[PBE] orthorhombic B₈FeMg₃ (Cmmm): unit cell dimension a = 6.744 angstrom, lattice parameter b = 10.50 angstrom, unit-cell parameter c = 3.030 angstrom
[PBEsol] tetragonal Nb₂O₁₀TaV (P4̄): unit cell dimension a = 6.846 angstrom, unit-cell parameter c = 4.054 angstrom
[PBE] trigonal Au₂Cu (P3̄m1): unit cell dimension a = 2.911 angstrom, unit-cell parameter c = 6.721 angstrom, calculated density = 15.40 g/cc, mean nearest-neighbour distance = 2.696 angstrom, shortest interatomic contact = 2.696 angstrom
[PBEsol] monoclinic CdO₈W₂Zn (P2): unit cell dimension a = 4.838 angstrom, lattice parameter b = 5.843 angstrom, unit-cell parameter c = 5.004 angstrom
[PBE] tetragonal KO₃Ta (P4/mmm), chlorine replacing oxygen (ClO) (site 1 of 2), biaxial ε∥ = -1% on (001), doping level 1/18: unit cell dimension a = 3.988 angstrom, unit-cell parameter c = 4.152 angstrom, average of the 2 shortest interatomic distances from the doping site = 2.299 angstrom, relative change in mean atomic volume = 2.680 %
[r2SCAN] trigonal PdSeTe (P3m1): unit cell dimension a = 3.923 angstrom, unit-cell parameter c = 5.075 angstrom, calculated density = 7.685 g/cc, mean nearest-neighbour distance = 2.617 angstrom, shortest interatomic contact = 2.594 angstrom
[PBE+D3(BJ)] monoclinic PtSTe₃Ti (Pm), selenium replacing tellurium (SeTe) (site 2 of 3), substitution level 1/12: unit cell dimension a = 5.931 angstrom, lattice parameter b = 3.745 angstrom, unit-cell parameter c = 6.220 angstrom, average of the 3 shortest interatomic distances from the doping site = 2.595 angstrom, relative change in mean atomic volume = -1.204 %
[r2SCAN] cubic Laves phase HfZn₂, zirconium replacing hafnium (ZrHf), substitution level 1/8: unit cell dimension a = 7.290 angstrom, average of the 16 shortest interatomic distances from the doping site = 3.061 angstrom, relative change in mean atomic volume = 0.315 %
[PBE+D3(BJ)] hexagonal HfSTe (P6̄m2), selenium replacing sulfur (SeS), substitution level 1/8: unit cell dimension a = 3.628 angstrom, unit-cell parameter c = 13.03 angstrom, average of the 3 shortest interatomic distances from the doping site = 2.719 angstrom, relative change in mean atomic volume = 1.090 %
[PBEsol] HfOS (P213), F substituting for O, 1 in 8: unit cell dimension a = 5.662 angstrom, average of the 3 shortest interatomic distances from the doping site = 2.202 angstrom, relative change in mean atomic volume = 0.741 %
[PBEsol] trigonal ordered Ga₀.₅Al₀.₅N (P3m1), zinc replacing gallium (ZnGa) (site 2 of 2), substitution level 1/8: unit cell dimension a = 3.143 angstrom, unit-cell parameter c = 10.24 angstrom, average of the 4 shortest interatomic distances from the doping site = 1.990 angstrom, relative change in mean atomic volume = 0.131 %
[PBE] diamond cubic Si (Fd-3m): unit cell dimension a = 5.471 angstrom, calculated density = 2.279 g/cc, mean nearest-neighbour distance = 2.369 angstrom, mean interatomic distance between silicon and its 4 nearest neighbouring atoms = 2.369 angstrom; vs measured: a = 5.43 Å (diamond, 300 K), density 2.33 g/cm³ (diamond type)